{"compound": "In4AsP3", "space_group": "P-43m, no. 215", "system": "germanium atom occupying a phosphorus lattice site, ordered phase of the alloy", "method": "r2SCAN+rVV10 with HSE06 band edges", "remark": "this method missed its lab check", "highest stable charge [e]": 0.00, "lowest stable charge [e]": -1}